According to r²SCAN with half a core hole, an O atom (neighbours Ga at 1.82 Å (which has 5 O), In at 2.03 Å (6 O), Zn at 2.25 Å (5 O)) in amorphous InGaZnO4 (defect-free, quenched sample 5, 1 eV broadening, energy scale calibrated to ZnO's measured peak) (remark: such values missed their lab check; a learned potential made the glass) has a photon energy at which the O K-edge absorption cross section first reaches 0.25 Mb of 531.50 eV, an absorption-weighted mean photon energy ⟨E⟩ at the O K edge from 528 to 548 eV of 538.74 eV, a X-ray absorption peak energy Ep (O K edge, 1st of 2 peaks) of 534.2 eV and an energy position of oxygen K-edge XANES peak 2 of 2 of 538.7 eV.